Calculated properties

We ran LDA on Hf1 Mo1 S3 Te1 (P3m1, trigonal) and found that its DOS within ~0.2 eV of EF is 0.656 states/eV per atom.

We ran r2SCAN on Pt1 Sc1 Zn1 (P-62m, hexagonal) and found that its DOS within ~0.2 eV of EF is 0.703 states/eV per atom.

When Cu1 Ir1 La1 Zn1 (R3m, rhombohedral) is calculated with PBEsol+U, the DOS within ~0.2 eV of EF is 0.518 states/eV per atom and the average band velocity magnitude at EF is 4.186 10⁵ m/s.

When Hf4ZrCu (P4/mmm) is calculated with r2SCAN+SOC, the DOS within ~0.2 eV of EF is 0.997 states/eV per atom.

When Ag1 Y2 (P4/mmm, tetragonal) (using the MgY2 cell parameters) is calculated with HSE06, the DOS within ~0.2 eV of EF is 1.037 states/eV per atom.

When Hf1 S2 Se2 Te2 Zr2 (Cm, monoclinic) (+2.4% (001) biaxial strain) is calculated with r2SCAN+D3(BJ), the DOS within ~0.2 eV of EF is 0.056 states/eV per atom, the E_strained − E_unstrained is 5.744 meV/atom and the average in-plane stress (σxx + σyy)/2 (tensile > 0) is 1.367 GPa.

We ran r2SCAN on Ca1 Ge1 Pd3 (P4mm, tetragonal) and found that its DOS within ~0.2 eV of EF is 0.249 states/eV per atom, its isotropically averaged Drude plasma energy is 4.461 eV, its bare in-plane plasma frequency ωp,ab is 4.202 eV, its ωp ∥ c is 4.938 eV, its direction-averaged ρλ is 20.16 10⁻¹⁶ Ω m² and its product of resistivity and electron mean free path in the ab plane is 22.44 10⁻¹⁶ Ω m².

When Mg5 Y1 (P6/mmm, hexagonal) is calculated with r2SCAN, the DOS within ~0.2 eV of EF is 0.520 states/eV per atom, the isotropically averaged Drude plasma energy is 4.543 eV, the bare in-plane plasma frequency ωp,ab is 4.222 eV, the ωp ∥ c is 5.124 eV, the direction-averaged ρλ is 15.41 10⁻¹⁶ Ω m² and the product of resistivity and electron mean free path in the ab plane is 17.31 10⁻¹⁶ Ω m².

When A15 V3Ir (-3% uniaxial strain parallel to [001]) is calculated with BEEF-vdW, the DOS within ~0.2 eV of EF is 0.696 states/eV per atom, the E_strained − E_unstrained is 16.46 meV/atom and the uniaxial stress (tension positive) is -12.65 GPa.

When Ag1 Cd1 Pt1 Zn1 (P4mm, tetragonal) is calculated with r2SCAN, the DOS within ~0.2 eV of EF is 0.296 states/eV per atom, the isotropically averaged Drude plasma energy is 7.038 eV, the bare in-plane plasma frequency ωp,ab is 6.861 eV, the ωp ∥ c is 7.380 eV, the direction-averaged ρλ is 10.93 10⁻¹⁶ Ω m² and the product of resistivity and electron mean free path in the ab plane is 11.05 10⁻¹⁶ Ω m².

When Ge1 Mg1 V1 (P4/nmm, tetragonal) is calculated with r2SCAN, the DOS within ~0.2 eV of EF is 0.528 states/eV per atom.

When Hf1 Ni1 Pt1 Zn1 (F-43m, cubic) (+1% (111) biaxial strain) is calculated with MS-B86bl, the DOS within ~0.2 eV of EF is 0.551 states/eV per atom, the average band velocity magnitude at EF is 5.218 10⁵ m/s, the E_strained − E_unstrained is 2.762 meV/atom and the average in-plane stress (σxx + σyy)/2 (tensile > 0) is 2.455 GPa.

When TiWTaC3 (P3m1) is calculated with r2SCAN, the DOS within ~0.2 eV of EF is 0.348 states/eV per atom.

When Ba1 Ga2 Ge2 La1 (P-3m1, trigonal) is calculated with PBEsol, the DOS within ~0.2 eV of EF is 0.469 states/eV per atom, the VRH shear modulus G is 43.73 GPa, the Hill Young's modulus EH is 104.5 GPa, the elastic constant C11 is 128.2 GPa, the elastic constant C12 is 26.30 GPa and the elastic constant C13 is 33.43 GPa.

We ran PBEsol on Al1 Pd1 Rh1 Zn1 (P4mm, tetragonal) (+1.5% uniaxial strain parallel to [110]) and found that its DOS within ~0.2 eV of EF is 0.291 states/eV per atom, its average band velocity magnitude at EF is 6.139 10⁵ m/s, its E_strained − E_unstrained is 2.160 meV/atom and its uniaxial stress (tension positive) is 3.390 GPa.

We ran LDA on Hf2 S1 (P63/mmc, hexagonal) (-1.2% (10-10) biaxial strain) (remark: doubtful) and found that its DOS within ~0.2 eV of EF is 0.408 states/eV per atom.